First-principles data

- Mg$_{3}$BN$_{3}$ [P6$_{3}$cm, hexagonal]: r2SCAN ΔE$_{f}$ -1.0 eV atom⁻¹
- AlTa$_{7}$N$_{8}$ [Fm$\bar{3}$m, cubic], (100)-oriented surface: r2SCAN surface energy γ 1.2 J/m^2
- Ti3Si [P63/mmc], (30-31) surface: r2SCAN surface energy γ 2.1 J/m^2
- Mn$_{5}$Co$_{6}$Ge [Immm, orthorhombic]: r2SCAN ΔE$_{f}$ -0.2 eV atom⁻¹
- ordered Hg$_{0.5}$Zn$_{0.5}$S [R3m, rhombohedral]: G₀W₀@r2SCAN calculated E$_{g}$,dir − E$_{g}$ (G0W0, no excitonic effects) 0.00 eV
- Sr$_{2}$O(CN$_{2}$) [R$\bar{3}$m, rhombohedral]: the RPA on formation and cohesion (on r2SCAN's orbitals) cohesive energy in the random-phase approximation 5.27 eV atom⁻¹, E$_{f}$ (RPA) -1.57 eV atom⁻¹
- Lu$_{3}$Ru [Pnma, orthorhombic]: r2SCAN+DMFT at 600 K with a fixed double counting, paramagnetic calculated paramagnetic-phase band gap from dynamical mean-field theory 0.0 eV, DMFT quasiparticle mass enhancement m*/m$_{b}$ 1.01, γ$_{DMFT}$ per f.u. 4.6 mJ/(mol K²), largest DMFT instantaneous on-site magnetic moment (z component) 1.41 μ_B, largest screened local moment along one axis from paramagnetic DMFT 0.04 μ_B
- MgCoZn [Imma]: r2SCAN+DMFT at 600 K with a fixed double counting, paramagnetic calculated paramagnetic-phase band gap from dynamical mean-field theory 0.0 eV, largest screened local moment along one axis from paramagnetic DMFT 0.60 μ_B
- KBiS2 [R-3m], (10-14) surface: r2SCAN surface energy γ 0.2 J/m^2
- CuVP2S6 [P1]: r2SCAN+rVV10 calculated VBM–CBM gap 0.4 eV
- Mo6ZnSi [Pm-3]: r2SCAN+DMFT at 600 K with a fixed double counting, paramagnetic calculated paramagnetic-phase band gap from dynamical mean-field theory 0.0 eV, DMFT quasiparticle mass enhancement m*/m$_{b}$ 1.10, γ$_{DMFT}$ per f.u. 8.4 mJ/(mol K²), DMFT local moment μ$_{loc}$ (instantaneous) 1.739 μ_B
- marcasite-type OsAs$_{2}$, (101)-oriented surface: r2SCAN surface energy γ 1.5 J/m^2